First-principles data

Formula; Symmetry; Case; Functional; Nearest-neighbor distance averaged over all atoms [Å]; Film thickness t from the outermost nuclear positions [Å]; Closest atom–atom distance [Å]
LaYRuPd; F-43m; (110) surface, 7.4 Å film; r2SCAN; 2.866; 5.415; 2.689